DFT results

LAK ΔSCF on r2SCAN geometries gives an O atom (neighbours Ga at 1.79 Å (which has 4 O), Zn at 2.03 Å (4 O), In at 2.06 Å (5 O); 2.32 Å from the defect) at an O vacancy (charge +2; the missing O was bonded to 2 In, 1 Ga and 1 Zn; nearest metals Ga at 2.1 Å, In at 2.4 Å, In at 2.5 Å, Zn at 2.7 Å and In at 3.0 Å) in a-InGaZnO (In:Ga:Zn = 4:2:3) (remark: not checked against measurements; a learned potential made the glass; without the cell's charged background, about 0.2 eV higher per unit of positive charge) a core-level O 1s binding-energy shift (relative to its element's mean in the defect-free film) of 0.40 eV.

DFT (r2SCAN) gives the stacking fault on (110) in MoSi2 in I4/mmm (with a shift of 1/4[1-11]) (remark: this method missed its lab check) a fault energy of 323 mJ/m².